DFT results

gas-phase reaction Ca(NEt2)2 → CaH(NEt2) + EtN=CHMe | transition-state theory on ωB97M(2)//PBE0-D3(BJ) (remark: not checked against measurements; the saddle lies below the separated products) | log10 of the high-pressure rate constant in s⁻¹ (200 °C) 2.8 | log10 of the high-pressure rate constant in s⁻¹ (300 °C) 5.1 | log10 of the high-pressure rate constant in s⁻¹ (400 °C) 6.4
w-AlN with Zn at 6.25% of the metal sites and charge-balancing vacancies at 2.08% of the N sites, stress-free, Al45Zn3N47 SQS supercell, one configuration | HSE (remark: not checked against measurements) | lattice constant a 3.124 Å | lattice constant c 4.991 Å
BN in F-43m, coherent twin boundary on (111), a rotation twin, under 2% compressive biaxial strain in the plane | r²SCAN (remark: not checked against measurements) | fault energy 64.9 mJ/m²
atomic Al adsorbed on Al-terminated θ-CuAl2(001) | optB88-vdW//rev-vdW-DF2 (remark: the same calculation in rev-vdW-DF2 missed its lab check) | formation energy (against Al(s)) 0.00 eV
GaSb in F-43m, coherent twin boundary with (111) as the twin plane, rotation twin, 3% compression along the plane normal, enthalpy at that constant normal stress | PBEsol on r2SCAN geometries | step in an electron's potential energy across the fault (going towards the cation face) -0.005 eV
TaCl5 adsorbed on amorphous SiO2 with 4.1 Si-CH3 per nm², coverage 0.69 per nm², intact | r2SCAN+rVV10 (remark: one small patch, and a learned potential made the glass) | deformation energy of the surface 0.25 eV | deformation energy of the adsorbate 0.38 eV | interaction energy of the deformed adsorbate and surface -1.18 eV | nonlocal dispersion term of the adsorption energy -0.43 eV | zero-point energy change on adsorption 0.02 eV | highest harmonic wavenumber of the adsorbate 405 cm-1
single P-for-Ti substitution 4.0 Å under the terminating Al plane of Al3Ti(110), P displaced from the lattice site after relaxation | BEEF-vdW on rescaled rev-vdW-DF2 geometries (remark: the same calculation in rev-vdW-DF2 missed its lab check on pure metals) | substitution energy (P taken from gaseous PH3 minus 3/2 H2, Ti returned to solid Ti) 1.65 eV
otherwise H-terminated Si(001)-(2×1), reaction Si2H5* + H* → SiH2* + SiH4(g) (elimination from an adsorbed fragment; the group's SiH3 leaves with the other site's H) at neighbouring atoms of two dimers in one row (Si-Si2H5 and Si-H), periodic surface cell, 2.36 nm² | transition-state theory on RPBE//r2SCAN+rVV10 (remark: not checked against measurements) | log10 of the rate constant of crossing the barrier in s⁻¹ (400 °C) -5.8 | log10 of the rate constant of crossing the barrier in s⁻¹ (600 °C) -1.3 | log10 of the rate constant of crossing the barrier in s⁻¹ (800 °C) 1.6 | log10 of the rate constant of crossing the barrier in s⁻¹ (1000 °C) 3.6
Pd_3 cluster on TiN(111) with NH at 100% of the next-layer N sites, lowest total energy among the structures sampled, no cluster-surface reaction | r2SCAN+rVV10 (remark: this method missed its lab check; this method wrongly makes the bulk metal magnetic; an idealized termination) | energy per atom relative to the bulk metal 2.30 eV
the gas-phase reaction GeF(OH)3 → GeF(OH)2 + OH | a collision-limit estimate on CCSD(T)//PBE0-D3(BJ) (remark: not checked against measurements) | log10 of an upper bound on the high-pressure rate constant in s⁻¹ (200 °C) -31.4 | log10 of an upper bound on the high-pressure rate constant in s⁻¹ (300 °C) -22.9 | log10 of an upper bound on the high-pressure rate constant in s⁻¹ (400 °C) -16.8
gas-phase reaction [MoF4]2 → 2 MoF4 | a collision-limit estimate on ωB97M-V//PBE0-D3(BJ) (remark: not checked against measurements; a ground state's spin is unsure) | log10 of an upper bound on the high-pressure rate constant in s⁻¹ (200 °C) 7.4 | log10 of an upper bound on the high-pressure rate constant in s⁻¹ (300 °C) 9.2 | log10 of an upper bound on the high-pressure rate constant in s⁻¹ (400 °C) 10.5
single H atom trapped in an O vacancy in low-density amorphous InGaZnO4 (4.75 g cm⁻³), mean over 5 sites with 2 In and 1 Ga nearby | HSE (remark: a learned potential made the glass; not checked against measurements) | reaction energy per H of filling the vacancy from H2 gas (negative if favourable) (charge 0 when empty and +1 when filled, Fermi level at the conduction band minimum) -0.01 eV | reaction energy per H of filling the vacancy from H2 gas (negative if favourable) (charge +2 when empty and +1 when filled, Fermi level at the conduction band minimum) -1.00 eV
gas-phase reaction Al(C2H5)2F → AlH(C2H5)F + C2H4 | RPBE//PBE0-D3(BJ) (remark: the same calculation in ωB97M-V missed its lab check) | reaction enthalpy at 298 K 101.8 kJ/mol
TiO2 (anatase, 8 f.u.) with Ti partially replaced by 2 Ga and 2 Sb, lowest-energy config. found, stress σ = 0, s.g. P2 | r2SCAN+rVV10 (remark: not checked against measurements) | largest displacement of O from its ideal site 0.05 Å
LiTi3S6 in P-3m1, r2SCAN structure | PBEsol + Boltzmann transport with a constant mean free path (remark: the same calculation in r2SCAN missed its lab check; without dispersion, so weakly bound layers or chains may lie too far apart; so anisotropic that a polycrystal's value can lie far from the mean; numerically unsure, as it hardly conducts in one direction) | apparent carrier density from the size of the mean Hall coefficient at 295 K 0.773 ×10²² cm⁻³
the reaction Ni(cyclo[CCHCHCHCH])(NO)* → Ni(NO)* + cyclo[CCHCHCHCH]* on Al/Ni-terminated NiAl(110) | r2SCAN+rVV10//rev-vdW-DF2 (remark: this method puts whole depositions too far uphill) | reaction energy (each species adsorbed separately) 0.99 eV